Calculated properties

A two-dimensional (2D) nanosheet of AlGaSSe (space group #164) (2-layer slab) was studied in rVV10, where its ionisation energy equals 6.3 eV.

S2TeZn3(11-20) surface (space group #156) (t_film = 4.0 Å) was studied in optB88-vdW, where its ionisation energy equals 6.1 eV.

Within HSE06, Br6CsGeSb(11-20) surface (space group #149) (t_film = 10.8 Å) is found to have an ionisation energy of 6.7 eV.

Within PBEsol, As2Ga5P3(100) surface (space group #5) (t_film = 4.4 Å) is found to have an ionisation energy of 4.8 eV.

Within MS1, As4Ba3In2(110) surface (space group #12) (t_film = 12.5 Å) is found to have an ionisation energy of 3.7 eV.

Within HISS, a sheet of HfW2O8 (space group P-3m1) (1 layer) is found to have an ionisation energy of 10.9 eV.

Within r2SCAN, Cd2SeTe2Zn(100) surface (space group #36) (t_film = 13.2 Å) is found to have an ionisation energy of 5.7 eV.

Within HSE06, NaRbSe(100) surface (space group #129) (t_film = 12.0 Å) is found to have an ionisation energy of 4.3 eV.